DFT results

- film of CuAlS2 (110) on Bi4Ge3O12 (110): r2SCAN+rVV10 with HSE06 band edges valence band lineup (film measured from the substrate) 2.25 eV
- R-3c GaBO3(10-14) on Pmmm KAuO2(011): r2SCAN+rVV10 with HSE06 band edges valence band lineup (film measured from the substrate) -2.29 eV, conduction band lineup (film measured from the substrate) 1.12 eV
- P-4m2 HgCdTe2(100) [zincblende (110)] on P-4m2 CdZnTe2(100) [zincblende (110)], fit 3: HSE06 hybrid DFT (remark: not checked against measurements) valence band lineup (film measured from the substrate) 0.14 eV, conduction band lineup (film measured from the substrate) -0.94 eV
- Pbca HfO2(011) on P21/c Mg3P2O8(011): r2SCAN+rVV10 with HSE06 band edges valence band lineup (film measured from the substrate) 0.54 eV, conduction band lineup (film measured from the substrate) -0.69 eV